First-principles data

When orthorhombic MgCd2HgS4 (Amm2) is calculated with DFT-PBEsol, the calculated Eg^dir is 0.819 eV.

We ran WC+SOC on monoclinic CoInSi (P21/m) and found that its density of states within about 0.2 eV of the Fermi energy is 0.540 states/eV per atom.

When CrB-type CaSi is calculated with DFT (LDA), the density of states within about 0.2 eV of the Fermi energy is 0.480 states/eV per atom and the average electron speed at the Fermi level is 3.663 10⁵ m/s.

We ran r2SCAN+D4 on monoclinic BiSeI (C2/m) and found that its average electron effective mass is 0.23 m0.

We ran MACE-MPA-0 (machine-learned potential) on tetragonal Ag2TeI4 (I4/m) (remark: without LO-TO splitting) and found that its ω_max(Γ) is 131 cm⁻¹.

When rhombohedral Sr2AuAs (R-3m) is calculated with DFT-PBEsol, the GH is 15.30 GPa, the Young's modulus (Voigt–Reuss–Hill average) is 39.17 GPa, the stiffness matrix element C11 is 70.01 GPa, the stiffness matrix element C12 is 21.79 GPa, the stiffness matrix element C13 is 29.73 GPa and the stiffness matrix element C33 is 24.98 GPa.

When tetragonal PdNi4 (I4/m) is calculated with hybrid DFT (HSE06) (remark: doubtful: it relaxed to a cell whose proportions differ from the given one's by over 8%), the calculated Eg is 0.00 eV.

We ran mBEEF on tetragonal TiPd (P4/mmm) and found that its density of states within about 0.4 eV of the Fermi energy is 1.170 states/eV per atom.